{"formula": "zinc-blende SiC", "case": "Gd substituting for Si, charge -1, no free-carrier scattering, 1e20 defects/cm³", "xc": "PBEsol (partly with r²SCAN force constants) + T-matrix and Boltzmann transport", "remark": "the same calculation in r2SCAN missed its lab check on dopants that give free carriers; the defect's scattering is probably a little low; from a small supercell, whose images affect the defect strongly", "phonon thermal conductivity at 200 K [W/mK]": 191, "phonon thermal conductivity at 400 K [W/mK]": 133, "phonon thermal conductivity at 600 K [W/mK]": 101}
{"formula": "GaInZnO₄", "sg": "R3m, No. 160", "case": "Fe substituting for In, ordered model, neutral, 5 unpaired electrons, 1e20 defects/cm³, averaged over directions", "xc": "HSE06 (partly with r²SCAN force constants) + T-matrix and Boltzmann transport", "remark": "the same calculation in r2SCAN missed its lab check; leaves out scattering by the defect's spin or reorientation; the real, disordered material conducts heat much less well", "phonon thermal conductivity at 200 K [W/mK]": 41.2, "phonon thermal conductivity at 400 K [W/mK]": 17.1, "phonon thermal conductivity at 600 K [W/mK]": 10.8}
{"formula": "zinc-blende GeSi", "case": "Br substituting for Ge, ordered model, charge +1, no free-carrier scattering, 1e20 defects/cm³", "xc": "HSE06 (partly with r²SCAN force constants) + T-matrix and Boltzmann transport", "remark": "the same calculation in r2SCAN missed its lab check on dopants that give free carriers; rough, as its electronic state depends on the k-points; the real, disordered material conducts heat much less well; rough, as an atom is too loosely held to be harmonic", "phonon thermal conductivity at 200 K [W/mK]": 49.2, "phonon thermal conductivity at 400 K [W/mK]": 29.6, "phonon thermal conductivity at 600 K [W/mK]": 22.8}
{"formula": "zinc-blende BN", "case": "Cl substituting for N, charge +1, 1 unpaired electron, no free-carrier scattering, 1e20 defects/cm³", "xc": "HSE06 (partly with r²SCAN force constants) + T-matrix and Boltzmann transport", "remark": "the same calculation in r2SCAN missed its lab check on dopants that give free carriers; the defect's scattering is probably a little low; leaves out scattering by the defect's spin or reorientation", "phonon thermal conductivity at 200 K [W/mK]": 879, "phonon thermal conductivity at 400 K [W/mK]": 339, "phonon thermal conductivity at 600 K [W/mK]": 270}
{"formula": "C", "sg": "Fd3̄m, No. 227", "case": "substitutional Re impurity, charge -1, no free-carrier scattering, 1e20 defects/cm³", "xc": "r²SCAN + T-matrix and Boltzmann transport", "remark": "this method missed its lab check on dopants that give free carriers", "phonon thermal conductivity at 200 K [W/mK]": 482, "phonon thermal conductivity at 400 K [W/mK]": 424, "phonon thermal conductivity at 600 K [W/mK]": 390}
{"formula": "α-Ge", "case": "Fe interstitial, charge +1, 3 unpaired electrons, no free-carrier scattering, 1e20 defects/cm³", "xc": "HSE06 (partly with r²SCAN force constants) + T-matrix and Boltzmann transport", "remark": "the same calculation in r2SCAN missed its lab check on dopants that give free carriers; leaves out scattering by the defect's spin or reorientation; rough, as its electronic state depends on the k-points; rough, as an atom is too loosely held to be harmonic", "phonon thermal conductivity at 200 K [W/mK]": 52.5, "phonon thermal conductivity at 400 K [W/mK]": 30.2, "phonon thermal conductivity at 600 K [W/mK]": 21.4}
{"formula": "monoclinic HfO2", "sg": "P21/c", "case": "H on O's site, threefold O site, charge -1, H relaxed off the site, no free-carrier scattering, 1e20 defects/cm³, averaged over directions", "xc": "HSE06 (partly with r²SCAN force constants) + T-matrix and Boltzmann transport", "remark": "the same calculation in r2SCAN missed its lab check on dopants that give free carriers; the defect's scattering is probably a little low; the change in the bonds probably reaches beyond the atoms calculated; the host's anharmonic force constants fit less well than usual; rough, as an atom is too loosely held to be harmonic", "phonon thermal conductivity at 200 K [W/mK]": 13.9, "phonon thermal conductivity at 400 K [W/mK]": 7.69, "phonon thermal conductivity at 600 K [W/mK]": 5.51}
{"formula": "zinc-blende GaP", "case": "Ge substituting for P, charge -1, no free-carrier scattering, 1e20 defects/cm³", "xc": "PBEsol (partly with r²SCAN force constants) + T-matrix and Boltzmann transport", "remark": "the same calculation in r2SCAN missed its lab check on dopants that give free carriers; the defect's scattering is probably a little low", "phonon thermal conductivity at 200 K [W/mK]": 79.7, "phonon thermal conductivity at 400 K [W/mK]": 40.4, "phonon thermal conductivity at 600 K [W/mK]": 27.0}
{"formula": "rock-salt MgO", "case": "Br substituting for O, charge +1, no free-carrier scattering, 1e20 defects/cm³", "xc": "PBEsol (partly with r²SCAN force constants) + T-matrix and Boltzmann transport", "remark": "the same calculation in r2SCAN missed its lab check on dopants that give free carriers; the defect's scattering is probably a little low", "phonon thermal conductivity at 200 K [W/mK]": 54.0, "phonon thermal conductivity at 400 K [W/mK]": 29.1, "phonon thermal conductivity at 600 K [W/mK]": 19.7}
{"formula": "β-Si₃N₄", "sg": "P6₃/m, No. 176", "case": "H substituting for N, 2c (on the threefold axis) N site, neutral, H relaxed off the site, 1e20 defects/cm³, averaged over directions", "xc": "HSE06 (partly with r²SCAN force constants) + T-matrix and Boltzmann transport", "remark": "the same calculation in r2SCAN missed its lab check; this method makes the pure crystal's conductivity far too high; rough, as an atom is too loosely held to be harmonic", "phonon thermal conductivity at 200 K [W/mK]": 105, "phonon thermal conductivity at 400 K [W/mK]": 64.5, "phonon thermal conductivity at 600 K [W/mK]": 47.6}
{"formula": "alpha-Al₂O₃", "sg": "R3̄c, No. 167", "case": "Nb substituting for Al, charge -1, 3 unpaired electrons, no free-carrier scattering, 1e20 defects/cm³, averaged over directions", "xc": "PBEsol (partly with r²SCAN force constants) + T-matrix and Boltzmann transport", "remark": "the same calculation in r2SCAN missed its lab check on dopants that give free carriers; the defect's scattering is probably a little low; leaves out scattering by the defect's spin or reorientation", "phonon thermal conductivity at 200 K [W/mK]": 41.4, "phonon thermal conductivity at 400 K [W/mK]": 19.6, "phonon thermal conductivity at 600 K [W/mK]": 13.5}
{"formula": "β-Ga2O3", "sg": "C2/m", "case": "Fe on Ga's site, octahedral Ga site, neutral, 5 unpaired electrons, 1e20 defects/cm³, averaged over directions", "xc": "PBEsol (partly with r²SCAN force constants) + T-matrix and Boltzmann transport", "remark": "the same calculation in r2SCAN missed its lab check; leaves out scattering by the defect's spin or reorientation; the change in the bonds probably reaches beyond the atoms calculated", "phonon thermal conductivity at 200 K [W/mK]": 28.3, "phonon thermal conductivity at 400 K [W/mK]": 12.1, "phonon thermal conductivity at 600 K [W/mK]": 7.78}
{"formula": "cubic InP", "sg": "F4̄3m, No. 216", "case": "vacant In lattice site, charge -3, no free-carrier scattering, 1e20 defects/cm³", "xc": "r²SCAN + T-matrix and Boltzmann transport", "remark": "this method missed its lab check on dopants that give free carriers; the defect's scattering is probably a little low; the change in the bonds probably reaches beyond the atoms calculated; a lower structure may have been missed; this charge state may not be the stable one", "phonon thermal conductivity at 200 K [W/mK]": 20.7, "phonon thermal conductivity at 400 K [W/mK]": 12.9, "phonon thermal conductivity at 600 K [W/mK]": 9.62}
{"formula": "zinc-blende AlAs", "case": "O interstitial, neutral, 1e20 defects/cm³", "xc": "PBEsol (partly with r²SCAN force constants) + T-matrix and Boltzmann transport", "remark": "the same calculation in r2SCAN missed its lab check; from a small supercell, whose images affect the defect strongly; rough, as an atom is too loosely held to be harmonic", "phonon thermal conductivity at 200 K [W/mK]": 56.7, "phonon thermal conductivity at 400 K [W/mK]": 30.5, "phonon thermal conductivity at 600 K [W/mK]": 20.7}
{"formula": "wurtzite InN", "sg": "P63mc", "case": "P on N's site, neutral, 1e20 defects/cm³, averaged over directions", "xc": "HSE06 (partly with r²SCAN force constants) + T-matrix and Boltzmann transport", "remark": "the same calculation in r2SCAN missed its lab check", "phonon thermal conductivity at 200 K [W/mK]": 112, "phonon thermal conductivity at 400 K [W/mK]": 59.0, "phonon thermal conductivity at 600 K [W/mK]": 39.8}
{"formula": "wurtzite AlN", "case": "Ge substituting for Al, charge +1, no free-carrier scattering, 1e20 defects/cm³, averaged over directions", "xc": "r²SCAN + T-matrix and Boltzmann transport", "remark": "this method missed its lab check on dopants that give free carriers; the defect's scattering is probably a little low", "phonon thermal conductivity at 200 K [W/mK]": 294, "phonon thermal conductivity at 400 K [W/mK]": 142, "phonon thermal conductivity at 600 K [W/mK]": 96.4}
{"formula": "wurtzite GaN", "sg": "P63mc", "case": "B on N's site, charge +4, B relaxed off the site, like an interstitial beside a vacancy, no free-carrier scattering, 1e20 defects/cm³, averaged over directions", "xc": "HSE06 (partly with r²SCAN force constants) + T-matrix and Boltzmann transport", "remark": "the same calculation in r2SCAN missed its lab check on dopants that give free carriers; the defect's scattering is probably a little low; from a small supercell, whose images affect the defect strongly; the force constants are rough", "phonon thermal conductivity at 200 K [W/mK]": 76.6, "phonon thermal conductivity at 400 K [W/mK]": 45.5, "phonon thermal conductivity at 600 K [W/mK]": 34.9}
{"formula": "zinc-blende BP", "sg": "F4̄3m, No. 216", "case": "N substituting for P, neutral, 1e20 defects/cm³", "xc": "HSE06 (partly with r²SCAN force constants) + T-matrix and Boltzmann transport", "remark": "the same calculation in r2SCAN missed its lab check", "phonon thermal conductivity at 200 K [W/mK]": 692, "phonon thermal conductivity at 400 K [W/mK]": 283, "phonon thermal conductivity at 600 K [W/mK]": 182}
{"formula": "baddeleyite (ZrO₂)", "case": "vacant O lattice site, threefold O site, charge +2, no free-carrier scattering, 1e20 defects/cm³, averaged over directions", "xc": "PBEsol (partly with r²SCAN force constants) + T-matrix and Boltzmann transport", "remark": "the same calculation in r2SCAN missed its lab check on dopants that give free carriers; the defect's scattering is probably a little low; the host's anharmonic force constants fit less well than usual; a lower structure may have been missed; this charge state may not be the stable one", "phonon thermal conductivity at 200 K [W/mK]": 13.4, "phonon thermal conductivity at 400 K [W/mK]": 7.03, "phonon thermal conductivity at 600 K [W/mK]": 5.01}
{"formula": "wurtzite ZnO", "case": "Ni substituting for Zn, charge +1, 3 unpaired electrons, no free-carrier scattering, 1e20 defects/cm³, averaged over directions", "xc": "r²SCAN + T-matrix and Boltzmann transport", "remark": "this method missed its lab check on dopants that give free carriers; the defect's scattering is probably a little low; leaves out scattering by the defect's spin or reorientation", "phonon thermal conductivity at 200 K [W/mK]": 73.2, "phonon thermal conductivity at 400 K [W/mK]": 31.2, "phonon thermal conductivity at 600 K [W/mK]": 19.0}
{"formula": "zinc-blende GaAs", "sg": "F4̄3m, No. 216", "case": "Sb substituting for As, neutral, 1e20 defects/cm³", "xc": "r²SCAN + T-matrix and Boltzmann transport", "remark": "this method missed its lab check", "phonon thermal conductivity at 200 K [W/mK]": 52.0, "phonon thermal conductivity at 400 K [W/mK]": 26.1, "phonon thermal conductivity at 600 K [W/mK]": 17.0}
{"formula": "zinc-blende InAs", "sg": "F4̄3m, No. 216", "case": "H substituting for As, charge +2, H relaxed off the site, like an interstitial beside a vacancy, no free-carrier scattering, 1e20 defects/cm³", "xc": "r²SCAN + T-matrix and Boltzmann transport", "remark": "this method missed its lab check on dopants that give free carriers; the defect's scattering is probably a little low; the host's gap nearly or wholly closes in this functional", "phonon thermal conductivity at 200 K [W/mK]": 11.2, "phonon thermal conductivity at 400 K [W/mK]": 6.83, "phonon thermal conductivity at 600 K [W/mK]": 4.99}
{"formula": "rutile GeO₂", "case": "F substituting for O, charge +1, no free-carrier scattering, 1e20 defects/cm³, averaged over directions", "xc": "r²SCAN + T-matrix and Boltzmann transport", "remark": "this method missed its lab check on dopants that give free carriers; the defect's scattering is probably a little low", "phonon thermal conductivity at 200 K [W/mK]": 82.0, "phonon thermal conductivity at 400 K [W/mK]": 34.6, "phonon thermal conductivity at 600 K [W/mK]": 22.0}
{"formula": "cubic In₂O₃", "case": "Fe substituting for In, S6-symmetric In site, neutral, 5 unpaired electrons, 1e20 defects/cm³", "xc": "PBEsol (partly with r²SCAN force constants) + T-matrix and Boltzmann transport", "remark": "the same calculation in r2SCAN missed its lab check; leaves out scattering by the defect's spin or reorientation", "phonon thermal conductivity at 200 K [W/mK]": 21.0, "phonon thermal conductivity at 400 K [W/mK]": 9.01, "phonon thermal conductivity at 600 K [W/mK]": 5.99}
{"formula": "Si-I", "case": "C interstitial, charge +1, 1 unpaired electron, no free-carrier scattering, 1e20 defects/cm³", "xc": "PBEsol (partly with r²SCAN force constants) + T-matrix and Boltzmann transport", "remark": "the same calculation in r2SCAN missed its lab check on dopants that give free carriers; leaves out scattering by the defect's spin or reorientation; from a small supercell, whose images affect the defect strongly", "phonon thermal conductivity at 200 K [W/mK]": 83.8, "phonon thermal conductivity at 400 K [W/mK]": 46.6, "phonon thermal conductivity at 600 K [W/mK]": 33.0}